First-principles data

PBEsol run on ordered Ba0.5Ca0.5Se [R-3m] finished: bulk modulus B0 = 45 GPa
r²SCAN run on Ru2Co2Ni [P2/m] (remark: doubtful) finished: bulk modulus B0 = 242 GPa
PBEsol run on FePb2 [P42/mnm] (remark: not the ground state) finished: bulk modulus B0 = 34 GPa
PBEsol run on W10CuAg [Immm] finished: bulk modulus B0 = 281 GPa
MACE-MPA-0 (machine-learned potential) run on Ge7C [Pm] finished: bulk modulus B0 = 72 GPa
PBEsol run on Na2LaBiTeS3 [Pm] finished: bulk modulus B0 = 38 GPa
PET-OMat-S (machine-learned potential) run on In3AlSbAs3 [R3m] finished: bulk modulus B0 = 49 GPa
HISS+SOC run on CsSiTe3 [P-1] finished: bulk modulus B0 = 10 GPa
MACE-MPA-0 (machine-learned potential) run on Cd7Se6Te [R3m] finished: bulk modulus B0 = 38 GPa
PET-OMat-S (machine-learned potential) run on La4NiGa3 [Pmm2] finished: bulk modulus B0 = 50 GPa
PBEsol run on Ga4Al3As3Sb4 [R3m] finished: bulk modulus B0 = 58 GPa
PBEsol run on Ta3V3CN2 [P3m1] finished: bulk modulus B0 = 261 GPa
PBEsol run on Ga5AlAs2Sb4 [P3m1] finished: bulk modulus B0 = 56 GPa
PBEsol run on In6AlAs6P [R3m] finished: bulk modulus B0 = 59 GPa
PET-OMat-S (machine-learned potential) run on Ba2Sr3LaCa6 [I4mm] finished: bulk modulus B0 = 14 GPa
LDA run on CaAgZnSi2 [I-4m2] finished: bulk modulus B0 = 90 GPa
r²SCAN run on HgAsP [R3m] finished: bulk modulus B0 = 24 GPa
HSE06 run on Ti3AuAl2 [P4/mmm] finished: bulk modulus B0 = 131 GPa
PBEsol run on ZrTiN2O [C2/m] finished: bulk modulus B0 = 192 GPa
PET-OMAD-S (machine-learned potential) run on ordered PbSe0.5Te0.5 [R-3m] finished: bulk modulus B0 = 42 GPa
PBEsol run on HfTaAg [P4/nmm] finished: bulk modulus B0 = 151 GPa
PET-MAD-S 1.6 (machine-learned potential) run on MgK2ZnH6 [Fm-3m] finished: bulk modulus B0 = 44 GPa
PET-OMAD-S (machine-learned potential) run on Al2NP [P-4m2] finished: bulk modulus B0 = 123 GPa
PBEsol run on LaCu4Pd [F-43m] finished: bulk modulus B0 = 124 GPa